DFT results

wurtzite GaN with Mg on 8.33% of the cation sites and Zr on 8.33% of the cation sites, stress-free, one quasi-random Ga40Mg4Zr4N48 cell, single domain by HSE06 hybrid DFT (remark: not checked against measurements) → piezoelectric constant e33 1.23 C/m², piezoelectric constant e31 -0.47 C/m², piezoelectric constant e15 -0.29 C/m², piezoelectric constant e31,f of a clamped film -0.88 C/m²
lutetium-doped wurtzite Al0.83Sc0.17N (12.5% of cation sites), fully relaxed, single Al34Sc8Lu6N48 SQS, single domain by HSE06 hybrid DFT (remark: not checked against measurements) → piezoelectric constant e33 2.31 C/m², piezoelectric constant e31 -0.73 C/m², piezoelectric constant e15 -0.26 C/m², piezoelectric constant e31,f of a clamped film -2.05 C/m²
polar orthorhombic (Pca21) ZrO2 with Ni on 6.25% of the cation sites and compensating vacancies on 3.12% of the O sites, stress-free, one quasi-random Zr30Ni2O62 cell, single domain, axis 1 the long one and 3 along the polarization as counted from fluorite by r2SCAN+rVV10 (remark: not checked against measurements) → piezoelectric constant e33 -0.79 C/m², piezoelectric constant e31 -0.30 C/m², piezoelectric constant e32 -1.41 C/m², piezoelectric constant e15 0.00 C/m², piezoelectric constant e24 0.84 C/m²
polar orthorhombic (Pca21) HfO2 with Er on 12.5% of the cation sites and compensating vacancies on 3.12% of the O sites, fully relaxed, one Hf28Er4O62 special quasirandom structure (SQS), single-domain, x_1 along the long axis and x_3 along P, with P referenced to fluorite by r2SCAN meta-GGA (remark: not checked against measurements) → piezoelectric constant e33 -0.66 C/m², piezoelectric constant e31 -0.57 C/m², piezoelectric constant e32 -1.04 C/m², piezoelectric constant e15 0.09 C/m², piezoelectric constant e24 0.63 C/m²